Formula	System	Method	Remark	Mixing energy relative to isostructural HfZrSe4 and HfSnSe4 sheets [meV atom⁻¹]
Hf2ZrSnSe8	2D sheet	r2SCAN	doubtful: it includes the strain energy of another functional's geometry	13.93